Computed values

r²SCAN gives Mg3ZnSe4 (P-43m) an E_form of -1.3 eV/atom.

the Bethe-Salpeter equation (on r²SCAN's bands) gives CaTi2SnO6 (Amm2, #38) a lowest singlet exciton binding energy from the Bethe–Salpeter equation of 0.331 eV, a singlet–triplet exchange splitting of the lowest exciton of 2.8 meV, an energy spacing from the lowest singlet exciton (S1) to the first nondark one of 202 meV and an energy offset ΔE of the lowest optically bright exciton from the lowest singlet state of 202 meV.